{"compound": "atomically smooth, adsorbate-free HfAl(001) with the CrB structure", "system": "(1×1) surface cell", "method": "PBEsol+SOC + Boltzmann transport", "remark": "the same calculation in r2SCAN missed its lab check on pure metals", "1 − p, with p the Fuchs specularity parameter (0 for specular reflection)": 0.060, "resistivity increase due to surface scattering times film thickness, per surface, for thick films, averaged over the direction of current flow [μΩ cm nm]": 1.35, "(ρ_film − ρ_0)·t/2 for a thick film with two identical surfaces, j ∥ [100] [μΩ cm nm]": 0.44, "(ρ_film − ρ_0)·t/2 for a thick film with two identical surfaces, j ∥ [010] [μΩ cm nm]": 2.26, "surface diffuseness 1 − p of the unrelaxed structure (0 = fully specular)": 0.088, "dρ/d(1/t) per surface in the thick-film limit for specularity parameter p = 0 [μΩ cm nm]": 22.63}
{"compound": "H-terminated fcc Rh(100) (ordered 1×1 adlayer, θ = 1 ML)", "system": "(1×1) surface cell", "method": "r²SCAN + Boltzmann transport", "remark": "this method missed its lab check; the layer's order was imposed; the layer has no moiré or disorder to scatter from", "1 − p, with p the Fuchs specularity parameter (0 for specular reflection)": 0.316, "(ρ_film − ρ_0)·t/2 for a thick film with two identical surfaces [μΩ cm nm]": 2.10}